- Al1 Au6 Pd1 (#139): PET-OMat-S (machine-learned potential) lowest optical-branch frequency at the BZ center (negative for an imaginary mode) 41.50 1/cm